Simulation summary

| Crystal | Symmetry | Case | Theory | Remark | Result |
|---|---|---|---|---|---|
| Si2N2O | Cmc21 | B on Si's site next to N on O's site, charge +1, spin 1/2, about C1 symmetry, nucleus: Si with 4 N at 1.66 to 1.77 Å, 1.75 Å from the atom with the most spin | r2SCAN on HSE06 geometries | the isotropic part lacks core polarization | isotropic part of the ²⁹Si hyperfine tensor 32.4 MHz; ²⁹Si anisotropic hyperfine parameter b (with A∥ = a + 2b) 2.19 MHz |
| ZrSiO4 | I41/amd | interstitial H next to interstitial H, charge -1, spin 1/2, about C1 symmetry, nucleus: H with 1 H at 0.74 Å and 1 Zr at 2.29 Å, part of the defect, 2.74 Å from the atom with the most spin | PBEsol on HSE06 geometries | this charge is never the stable one | isotropic component of the ¹H hyperfine tensor 7.43 MHz; ¹H dipolar hyperfine coupling T (A∥ = a_iso + 2T) -3.60 MHz; ∫(ρ↑ − ρ↓) dV over the atom's Voronoi cell 0.031 electrons |
| an As vacancy near the interface of HfO2 on GaAs(110) | - | 5.0 Å into the GaAs from interface 1, the upper (110) face of GaAs against HfO2, at a site bonded to 4 Ga | hybrid DFT (HSE06) | one site in one model; one charge is only metastable; this method missed its lab check | +3/+1 trap level above the GaAs valence band edge -0.10 eV; (+3/+1) charge transition level below the CBM of GaAs 1.35 eV; ε(+3/+1) − E_VBM, a-HfO2 3.33 eV; depth of the (+3/+1) defect level below the conduction band edge of amorphous HfO2 2.23 eV; +2/+1 trap level above the GaAs valence band edge -0.31 eV; (+2/+1) charge transition level below the CBM of GaAs 1.56 eV |
| monoclinic hafnium oxide | - | Ta–Ba defect pair (TaHf–BaHf), total magnetic moment 1 μB for q = 0 and 0 μB for q = -1, metastable configuration at q = -1 | DD-r2SCAN | one charge is never the lowest (negative U); the host also self-traps holes; from an extrapolated curve; such barriers missed their lab check, and real ones can be far lower | classical hole capture barrier at charge -1 from the configuration coordinate diagram 0.10 eV |
| defect complex of an oxygen vacancy and an added nitrogen atom near the a-HfO2/a-InGaZn4O7 heterointerface | - | at a depth of 0.2 Å in amorphous HfO2 from interface 1 | hybrid DFT (HSE06) | one site in one model | net spin magnetic moment in charge state +4 1 μB; shortest bond length of the N atom, to O, charge state +4 1.302 Å; intrinsic atomic orbital charge, N atom, q = +4 -0.02 e; maximum Hirshfeld spin moment on a single atom (N), charge state +4 0.54 μB |
| C-type yttrium oxide | - | H–Zr defect pair (H_i–Zr_Y), charge 0, C1 symmetry, local vibrational mode: the highest of 3 | PBEsol at r2SCAN's lattice | - | harmonic frequency ω 1114 cm^-1 |
| the transition state of the gas-phase ligand exchange V(N(CH3)2)4 + SiH2Cl2 → V(N(CH3)2)3Cl + SiH2ClN(CH3)2 | - | doublet path | ωB97X-D3(BJ) | - | distance between the V and N atoms of the bond being broken 2.12 Å; breaking-bond V-N MBO 0.46; distance between the Si and Cl atoms of the bond being broken 2.33 Å; breaking-bond Si-Cl MBO 0.66; forming V–Cl bond length 2.68 Å; forming-bond V-Cl Mayer BO 0.43 |
| silicon carbodiimide nitride | Aea2, #41 | Sc substituting for C (ScC) | r2SCAN with HSE06 band edges | such peaks were too low in GaN; this method missed its lab check on levels | emission peak energy for radiative hole capture in charge state -1 1.56 eV |